We ran DFT-HSE06 on DB_As + Cl (As back-bonded to 2 Ga and 1 In) near the Al2O3/In0.5Ga0.5As(110) interface (1.0 Å into the In0.5Ga0.5As from interface 2, the lower (110) face of In0.5Ga0.5As against Al2O3) (remark: one site in one model; one charge is only metastable; a lower structure may be missing; the passivant also bonds to other atoms; the passivant doesn't stay bonded at the defect; the defect moves or rebonds away from this site; a nearby site is lower; a lower state of another sort isn't counted; this method missed its lab check) and found that its 0/-1 CTL relative to the In0.5Ga0.5As VBM is 0.97 eV and its 0/-2 CTL relative to the In0.5Ga0.5As VBM is 0.94 eV.